W(110)/m-HfO2(010)/W(110) stack with 5.6 extra O atoms per nm², O atom (bonded to 4 Hf at 2.12 to 2.25 Å; 4.4 Å into the monoclinic HfO2(010) from the electrode's outer plane) in a stack by PBEsol ΔSCF on r2SCAN geometries (remark: atoms' shifts narrowly missed their lab check; one small model of the interface; the oxide's binding energies are probably too high) → binding energy of the oxygen 1s core level from the Fermi energy, calibrated using one experimental line 531.52 eV
model 3 of the polar SiO2/4H-SiC interfaces, mean line of the regular O atoms inside the amorphous SiO2 in a stack by r2SCAN ΔSCF on HSE06 geometries (remark: one small model of the interface) → O 1s binding energy relative to the 4H-SiC valence band maximum, calibrated to one measured line 531.56 eV
chlorinated rutile TiO2(110), with 2.6 terminal Cl and 2.6 bridging Cl per nm², surface O atom (bonded to 3 Ti; 2.4 Å below the surface's top heavy atom; one of 12 alike) by PBEsol ΔSCF on r2SCAN+rVV10 geometries (remark: its lab check passed, but had no case like this) → O 1s binding energy (referenced to the vacuum level, calibrated to one measured line) 536.56 eV, O 1s BE shift from the substrate signal 0.03 eV
Mo(110)/a-SiO2/Mo(110) (+1.8 O/nm²), O atom (bonded to 2 Si at 1.62 to 1.66 Å with an angle of 123°; 3.6 Å into the amorphous SiO2 from the electrode's outer plane) in a stack by r2SCAN ΔSCF (remark: atoms' shifts narrowly missed their lab check; one small model of the interface; the stack has a lower, rebuilt form; the oxide's binding energies are probably too high) → binding energy of the oxygen 1s core level from the Fermi energy, calibrated using one experimental line 531.94 eV
o-Hf0.5Zr0.5O2 layer with a TiN(111) electrode on each side, O atom (bonded to 2 Hf at 2.02 to 2.07 Å and 1 Zr at 2.14 Å; 3.5 Å into the orthorhombic Hf0.5Zr0.5O2 from the electrode's outer plane that the polarization points away from) in a stack by r2SCAN ΔSCF (remark: atoms' shifts narrowly missed their lab check; one small model of the interface; the stack's own moments are left out; the oxide's binding energies are probably too high) → binding energy of the oxygen 1s core level from the Fermi energy, calibrated using one experimental line 531.28 eV
fluorinated β-Ga2O3(010), with 2.9 terminal F and 8.7 bridging F per nm² by r2SCAN ΔSCF on r2SCAN+rVV10 geometries (remark: its lab check passed, but had no case like this; the surface is metastable, as it has a lower form) → O 1s core ionization energy at an interior site around 5 Å deep (from the vacuum level, calibrated to one experimental peak) 537.87 eV
hydroxylated monoclinic HfO2(-111) surface (2.3 terminal OH/nm², 2.3 bridging OH/nm²), surface O atom (bonded to 3 Hf, and to Hf of the adsorbate; 1.4 Å below the adsorbate-free surface's top heavy atom) beside the adsorbed product of the step O-H* + O-Hf(NMe2)3* → (O)2Hf(NMe2)2* + HNMe2 (earlier: Hf(NMe2)4 binds at O-H and loses NMe2 as HNMe2), at a coverage of 0.76/nm² by PBEsol ΔSCF on r2SCAN+rVV10 geometries (remark: its lab check passed, but had no case like this; the product may have lower forms) → BE(O 1s) relative to E_vac of the surface prior to adsorption (single-line experimental calibration) 534.94 eV, O 1s BE shift from the substrate signal -0.40 eV
hydroxylated α-Al2O3(0001), with 15.3 bridging OH per nm², O atom (bonded to W) of intact adsorbed WOF4, coverage 0.73 per nm² by HSE06 ΔSCF on r2SCAN+rVV10 geometries (remark: its lab check passed, but had no case like this; less sure, as electrons probably drifted into a level that the hole pulls down) → BE(O 1s) relative to E_vac of the surface prior to adsorption (single-line experimental calibration) 536.87 eV, O 1s BE shift from the substrate signal 2.71 eV
amorphous SiO2 with 4.1 Si-CH3 groups/nm², surface O atom (bonded to 2 Si, and to Al of the adsorbate; 2.3 Å below the adsorbate-free surface's top heavy atom) beside intact adsorbed AlMe2(OiPr), at a coverage of 0.69/nm² by PBEsol ΔSCF on r2SCAN+rVV10 geometries (remark: its lab check passed, but had no case like this; one small patch, and a learned potential made the glass) → BE(O 1s) relative to E_vac of the surface prior to adsorption (single-line experimental calibration) 537.27 eV, O 1s BE shift from the substrate signal -0.04 eV
clean Si-Co-Si trilayer-terminated CoSi2(111), O atom (in CHO; bonded to C, and to Si of the surface) of reacted HCOOH (split into OH (on Si) and CHO (on Co and Si)), at a coverage of 0.91/nm² by PBEsol ΔSCF on r2SCAN+rVV10 geometries (remark: its lab check passed, but had no case like this; other products may be lower) → binding energy E_b of the oxygen 1s level with respect to the Fermi energy after calibration to one experimental line 531.84 eV
bare Co(0001), O atom (bonded to 3 Co of the surface) of the adsorbed product of the step MoO2Cl2 → MoOCl2* + O*, coverage 1.19 per nm² by r2SCAN ΔSCF on r2SCAN+rVV10 geometries (remark: its lab check passed, but had no case like this; the product may have lower forms) → binding energy E_b of the oxygen 1s level with respect to the Fermi energy after calibration to one experimental line 529.19 eV
hydroxyl-terminated wurtzite ZnO(0001) with bridging OH at a surface density of 5.6 nm⁻², surface O atom (bonded to H and Zn, and to Ga of the adsorbate; 0.7 Å above the adsorbate-free surface's top heavy atom; one of 2 alike) beside reacted GaMe3 (split into C2H6Ga (on O) and CH3 (on Zn)), at a coverage of 0.92/nm² by r2SCAN ΔSCF on r2SCAN+rVV10 geometries (remark: its lab check passed, but had no case like this; the slab has an unscreened polarization field; the slab's own field lowers the top's lines by roughly 0.2 eV against the substrate's; other products may be lower) → BE(O 1s) relative to E_vac of the surface prior to adsorption (single-line experimental calibration) 534.85 eV, O 1s BE shift from the substrate signal 1.57 eV, initial-state contribution to the O 1s core-level shift relative to the substrate peak 0.41 eV
Si(100)-(2×1) with every dimer capped by one OH and one H, the OH groups aligned on one side of the row, surface O atom (bonded to Si, and to Zr of the adsorbate; level with the adsorbate-free surface's top heavy atom) beside reacted Zr(NMe2)4 (turned into C8H25N4Zr (with H from the slab, on O)), at a coverage of 0.85/nm² by HSE06 ΔSCF on r2SCAN+rVV10 geometries (remark: its lab check passed, but had no case like this; other products may be lower) → BE(O 1s) relative to E_vac of the surface prior to adsorption (single-line experimental calibration) 534.88 eV
Si0.5Ge0.5(100) with OH and H coadsorbed at the Si and Ge sites, respectively, of every dimer, on alternate sides of the row, O atom (in Cl2HMoO2; bonded to Mo, and to Si and Ge of the surface) of reacted MoO2Cl2 (split into Cl2MoO (on Ge and H) and O (on Ge and Si)), at a coverage of 0.82/nm² by r2SCAN ΔSCF on r2SCAN+rVV10 geometries (remark: its lab check passed, but had no case like this; one random arrangement of the alloy; other products may be lower) → BE(O 1s) relative to E_vac of the surface prior to adsorption (single-line experimental calibration) 535.71 eV
bare Ru(0001) surface, O atom (in CO; bonded to C; one of 2 alike) of the adsorbed product of the step W(CO)5* → W(CO)4* + CO* (earlier: W(CO)6 dissociates at its bond to CO), at a coverage of 0.99/nm² by r2SCAN ΔSCF on r2SCAN+rVV10 geometries (remark: its lab check passed, but had no case like this; the product may have lower forms) → binding energy E_b of the oxygen 1s level with respect to the Fermi energy after calibration to one experimental line 531.69 eV
Mo(110)/a-Al2O3/Mo(110) (+6.2 O/nm²), added O atom (bonded to 3 Al at 1.75 to 1.91 Å; 3.5 Å into the amorphous Al2O3 from the electrode's outer plane) at interstitial O (3.5 Å into the amorphous Al2O3 from the electrode's outer plane) in a stack by r2SCAN ΔSCF (remark: atoms' shifts narrowly missed their lab check; one small model of the interface; the stack has a lower, rebuilt form; includes a wider rearrangement of the stack; the oxide's binding energies are probably too high) → binding energy of the oxygen 1s core level from the Fermi energy, calibrated using one experimental line 531.69 eV
bare Rh(111), O atom (bonded to 3 Rh of the surface; one of 2 alike) of the adsorbed product of the step O2 → O* + O* (O2 dissociates at its O-O bond), coverage 1.01 per nm² by PBEsol ΔSCF on r2SCAN+rVV10 geometries (remark: the product may have lower forms) → binding energy E_b of the oxygen 1s level with respect to the Fermi energy after calibration to one experimental line 530.15 eV
TiN(111) slab capped by a complete O plane in place of the next N plane, with one O–H bond per three capping O atoms, surface O atom (bonded to 3 Ti, and to Zr of the adsorbate; 0.1 Å above the adsorbate-free surface's top heavy atom) beside intact adsorbed ZrCl4, at a coverage of 1.08/nm² by r2SCAN ΔSCF on r2SCAN+rVV10 geometries (remark: its lab check passed, but had no case like this; an idealized termination) → binding energy E_b of the oxygen 1s level with respect to the Fermi energy after calibration to one experimental line 531.35 eV
NH2/NH-terminated β-Si3N4(0001) with 6.0 NH2 nm⁻² and 6.0 NH nm⁻², O atom (in C6O6W; bonded to C, and to Si of the surface) of reacted W(CO)6 (turned into C6H2NO6W (with NH2 from the slab, on Si)), at a coverage of 0.67/nm² by PBEsol ΔSCF on r2SCAN+rVV10 geometries (remark: its lab check passed, but had no case like this; other products may be lower) → BE(O 1s) relative to E_vac of the surface prior to adsorption (single-line experimental calibration) 536.49 eV
bare amorphous InGaZnO4, surface O atom (bonded to 2 Ga, and to Hf of the adsorbate; 0.2 Å below the adsorbate-free surface's top heavy atom) beside intact adsorbed HfCp(NMe2)3, coverage 0.86 per nm² by HSE06 ΔSCF on r2SCAN+rVV10 geometries (remark: its lab check passed, but had no case like this; one small patch, and a learned potential made the glass) → BE(O 1s) relative to E_vac of the surface prior to adsorption (single-line experimental calibration) 535.94 eV, O 1s BE shift from the substrate signal -0.11 eV
monoclinic HfO2(001) slab confined between the (001) faces of two Ti3AlC electrodes, added O atom (bonded to 1 Al at 1.83 Å and 4 Ti at 2.03 to 2.06 Å; 4.1 Å into the electrode from the electrode's outer plane) at interstitial O (4.1 Å into the electrode from the electrode's outer plane) in a stack by r2SCAN ΔSCF (remark: atoms' shifts narrowly missed their lab check; one small model of the interface; the stack's own moments are left out) → binding energy of the oxygen 1s core level from the Fermi energy, calibrated using one experimental line 531.65 eV
amorphous Al2O3 between TaN(001) electrodes with 4.8 more O per nm², O atom (bonded to 3 Al at 1.76 to 1.80 Å; bonded to the added Al; 2.0 Å into the amorphous Al2O3 from the electrode's outer plane) at Al on Ta's site (0.3 Å outside the electrode's outer plane) in a stack by r2SCAN ΔSCF (remark: atoms' shifts narrowly missed their lab check; one small model of the interface; the stack has a lower, rebuilt form; the oxide's binding energies are probably too high) → binding energy of the oxygen 1s core level from the Fermi energy, calibrated using one experimental line 532.46 eV
clean AlN(10-10) surface, O atom (in ClMoO2; bonded to Mo) of reacted MoO2Cl2 (split into ClMoO2 (on Al and N) and Cl (on Al)), at a coverage of 1.08/nm² by PBEsol ΔSCF on r2SCAN+rVV10 geometries (remark: its lab check passed, but had no case like this; other products may be lower) → BE(O 1s) relative to E_vac of the surface prior to adsorption (single-line experimental calibration) 535.38 eV
amorphous HfO2 on an amorphous Al2O3 substrate, mean line of the regular O atoms inside the amorphous HfO2 in a stack by PBEsol ΔSCF on HSE06 geometries (remark: one small model of the interface) → E_CL(O 1s) − E_VBM(a-HfO2) on a binding-energy scale calibrated to one measured line 528.61 eV